[r²SCAN on HSE06 geometries] argutite (germanium dioxide), nitrogen-for-oxygen substitution neighboring an oxygen vacancy defect, defect charge 0, electron spin 1/2, point symmetry close to C_2v (remark: this charge is never the stable one): total net spin on germanium atoms = 0.54 electrons, total net spin on nitrogen atoms = 0.08 electrons, total net spin on oxygen atoms = 0.38 electrons